Computed values

- amorphous In-Ga-Zn oxide (In:Ga:Zn = 3:1:1), In atom (with a share of the trapped electrons; neighbours O at 2.10, 2.12 and 2.21 Å; nearest metal Ga at 2.85 Å; 1.4 Å from the defect) at an O vacancy (charge 0; the missing O was bonded to 1 In and 2 Ga; nearest metals In at 1.4 Å, Ga at 1.8 Å, Ga at 2.3 Å, In at 3.5 Å and In at 3.5 Å): r2SCAN (remark: such values missed their lab check, which had only other elements; a learned potential made the glass; it may ionize in a larger cell) nuclear quadrupole interaction constant C_Q(¹¹⁵In) -187 MHz, η$_Q$ 0.84